Computed values

colquiriite-type LiSAF by r²SCAN -> cohesive energy 5.21 eV per atom
half-Heusler TiCoSn, on the r2SCAN structure by RPA -> cohesive energy 4.35 eV per atom